DFT results

At the hybrid DFT (HSE06) level, Cu on Zn's site next to S on O's site in wurtzite ZnO (P63mc) (charge 0, spin 1/2, about Cs symmetry, nucleus: S with 1 Cu at 2.22 Å and 3 Zn at 2.25 to 2.26 Å, part of the defect, 2.22 Å from the atom with the most spin) (remark: the isotropic part lacks core polarization) shows an A_iso(³³S) of 35.8 MHz and a ³³S anisotropic hf interaction constant b (A_parallel = a_iso + 2b) of 12.3 MHz. At the DD-PBE0 on HSE06 geometries level, a sulfur atom occupying an arsenic lattice site complexed with an oxygen atom occupying an arsenic lattice site in GaAs (charge +1, spin 1/2, about Cs symmetry, nucleus: S with 4 Ga at 2.44 to 2.50 Å, part of the defect, 2.5 Å from the atom with the most spin) (remark: this charge is never the stable one; the isotropic part lacks core polarization) shows an A_iso(³³S) of 21.4 MHz and a ³³S anisotropic hf interaction constant b (A_parallel = a_iso + 2b) of 4.74 MHz.